Task: estimate the r2SCAN with HSE06 band edges result for interstitial H in Ba2SrTeO6 in R-3 (in the growth that favours it most).
Answer: formation energy with the Fermi level at midgap 0.95 eV

Task: estimate the r2SCAN with HSE06 band edges result for a Cl_O center in TiSn3O8 in Immm (site 8m at 0.24 0 0.19, in the growth that favours it most) (remark: further charges may be stable).
Answer: formation energy with the Fermi level at midgap 1.32 eV

Q: What does r2SCAN+rVV10 with HSE06 band edges give for a Gd_La center in LaBi3Te6 in P2_1/m (in the growth that favours it most)?
A: The formation energy with the Fermi level at midgap is 0.12 eV.

Task: estimate the r2SCAN+rVV10 with HSE06 band edges result for Mn on Cu's site in Cu2HgSiTe2Se2 in C2 (in the growth that favours it most) (remark: further charges may be stable).
Answer: formation energy with the Fermi level at midgap 0.65 eV

Q: What does r2SCAN with HSE06 band edges give for a W_Nb center in Sr2DyNbO6 in P2_1/c (in the growth that favours it most)?
A: The formation energy with the Fermi level at midgap is -1.24 eV.

Task: estimate the r2SCAN with HSE06 band edges result for interstitial Ge in gamma-Ge3N4 in Fd-3m (in equilibrium with the phases into which the crystal would decompose) (remark: further charges may be stable).
Answer: formation energy with the Fermi level at midgap 6.52 eV

Q: What does r2SCAN with HSE06 band edges give for Al on Zn's site in ZnBeSi2N4 in I-4 (in the growth that favours it most)?
A: The formation energy with the Fermi level at midgap is -0.47 eV.

Q: What does r2SCAN with HSE06 band edges give for a W_Nb center in Ba2AlNbO6 in Fm-3m (in the growth that favours it most) (remark: further charges may be stable)?
A: The formation energy with the Fermi level at midgap is -0.54 eV.

Q: What does r2SCAN with HSE06 band edges give for Ca on Al's site in Ca3AlN3 in P21/c (in the growth that favours it most)?
A: The formation energy with the Fermi level at midgap is 1.72 eV.

Q: What does r2SCAN+rVV10 with HSE06 band edges give for Cl on O's site in Pb2Ti3O8 in C2/m (site 4i at 0.4 0 0.54, in the growth that favours it most) (remark: further charges may be stable)?
A: The formation energy with the Fermi level at midgap is 0.62 eV.

Q: What does r2SCAN with HSE06 band edges give for interstitial O in R-Nb2O5 in C2/m (in the growth that favours it most) (remark: further charges may be stable)?
A: The formation energy with the Fermi level at midgap is 1.80 eV.

Q: What does r2SCAN with HSE06 band edges give for Cl on O's site in Cd2ZnO3 in Imm2 (site 2b at 0 0.5 0.72, in the growth that favours it most) (remark: further charges may be stable; Its formation energy is below zero at every Fermi level, so either the crystal takes up this defect in bulk, or a competing phase that would limit it isn't listed)?
A: The formation energy with the Fermi level at midgap is -0.93 eV.

Task: estimate the r2SCAN with HSE06 band edges result for Ti on Sr's site in SrTiO3 in Imma (in the growth that favours it most) (remark: further charges may be stable; By its imaginary polar vibration the perfect crystal would distort at 0 K, and these numbers are for the undistorted form).
Answer: formation energy with the Fermi level at midgap -1.21 eV

Q: What does r2SCAN with HSE06 band edges give for silicon-site vanadium in Ba2Si3O8 in P2_1/c (site 4e at 0.15 0.18 0.39, in the growth that favours it most)?
A: The formation energy with the Fermi level at midgap is 0.67 eV.

Q: What does r2SCAN with HSE06 band edges give for a Nb_Zr center in Ba2PtZrO6 in Fm-3m (in the growth that favours it most) (remark: further charges may be stable)?
A: The formation energy with the Fermi level at midgap is 0.52 eV.

Q: What does r2SCAN with HSE06 band edges give for a Ca_i center in CaMgSi in Pnma (in the growth that favours it most) (remark: further charges may be stable)?
A: The formation energy with the Fermi level at midgap is 3.10 eV.

Task: estimate the r2SCAN with HSE06 band edges result for a Hf_Sm center in Sm2O2(CN2) in P-3m1 (in the growth that favours it most).
Answer: formation energy with the Fermi level at midgap 0.65 eV

Q: What does r2SCAN with HSE06 band edges give for a Pb_Bi center in BiB3O6 in Pca2_1 (in the growth that favours it most)?
A: The formation energy with the Fermi level at midgap is -0.09 eV.

Q: What does r2SCAN with HSE06 band edges give for a Mo_Nb center in Ba4Nb2O9 in P6_3/m (in the growth that favours it most) (remark: further charges may be stable)?
A: The formation energy with the Fermi level at midgap is -0.45 eV.

Q: What does r2SCAN with HSE06 band edges give for a Tb_Ba center in Ba3MgNb2O9 in P-3m1 (site 1a at 0 0 0, in the growth that favours it most) (remark: further charges may be stable)?
A: The formation energy with the Fermi level at midgap is -0.26 eV.

Q: What does r2SCAN with HSE06 band edges give for a Si_Al center in AlVO4 in C2/m (in the growth that favours it most) (remark: further charges may be stable)?
A: The formation energy with the Fermi level at midgap is -0.14 eV.

Q: What does r2SCAN with HSE06 band edges give for a W_Ta center in Sr2RhTaO6 in I4/m (in the growth that favours it most)?
A: The formation energy with the Fermi level at midgap is 0.46 eV.

Task: estimate the r2SCAN with HSE06 band edges result for Cd on Ag's site in AgMoO2(PO4) in P21/c (site 4e at 0.37 0.7 0.86, in the growth that favours it most) (remark: further charges may be stable).
Answer: formation energy with the Fermi level at midgap 0.14 eV

Q: What does r2SCAN with HSE06 band edges give for a La_Y center in Gd2S3-type Y2O3 (site 4c at 0.18 0.25 0.2, in the growth that favours it most) (remark: further charges may be stable)?
A: The formation energy with the Fermi level at midgap is 0.55 eV.